Crystal & Symmetry & Functional & Result \\
\hline
hexagonal GaN(11-20)/orthorhombic MgNb2O6(100) interface & - & r2SCAN+rVV10 with HSE06 band edges & valence offset (film less substrate) 1.99 eV; conduction offset (film less substrate) 0.00827 eV \\
In3GaN4 & Cm & r²SCAN & magnetic moment 0.0 μB per atom \\